First-principles data

BaCuSF in P4/nmm; r²SCAN + spin-orbit coupling; intrinsic Seebeck coefficient at 900 K with DOS scattering -1013 μV/K